{"formula": "gas-phase dissociative electron attachment e⁻ + SiPhCl2 → SiPhCl⁻ + Cl", "xc": "r²SCAN-D4//ωB97X-D3(BJ)", "remark": "not checked against measurements", "thermodynamic energy threshold E_thr at 0 K [eV]": 2.12}
{"formula": "perovskite SrHfO3:Al,Nb (1 Al_Hf + 1 Nb_Hf per 8 f.u.)", "case": "most favorable arrangement found, cell and ions relaxed, space group P-1, referred to pseudo-cubic axes a ≤ b ≤ c", "xc": "PBEsol on r²SCAN+rVV10 geometries", "remark": "not checked against measurements", "mean Born dynamical charge of oxygen in the a direction [e]": -2.73, "average Born dynamical charge of O along b [e]": -2.72, "mean cc component of the Born effective charge tensor of O [e]": -2.71}
{"formula": "non-crystalline Al2O3 with 7.2 surface OH groups per square nanometer", "case": "MoO2Br2 adsorbed on a full inhibitor layer of bis(dimethylamino)dimethylsilane (bound by SiMe2(NMe2)2 + H* → SiC4H12N* + C2H7N; 1.8 per nm²), simulation cell cross-section 1.11 nm²", "xc": "r²SCAN+rVV10", "remark": "one patch of a glass that a learned potential made; the slab has a lower form", "shortest distance from the molecule's O to the surface's H [Å]": 2.02, "shortest distance from the molecule's Mo to the surface's O [Å]": 2.03, "h(Mo) of the precursor above the uppermost heavy atom of the unperturbed layer [Å]": -1.3, "Bader charge of the adsorbate [e]": -0.22}
{"formula": "hexagonal gallium nitride", "sg": "P6_3mc, no. 186", "case": "wurtzite phase, tensile loading along [2-1-10] at a fixed pressure of −2 GPa, remaining stresses relaxed, stress and strain measured from the hydrostatically loaded crystal", "xc": "r2SCAN", "minimum phonon frequency over q-points commensurate with a small supercell at a tensile strain of 22.5% (excluding acoustic modes at Γ, imaginary given as negative) [THz]": 2.53}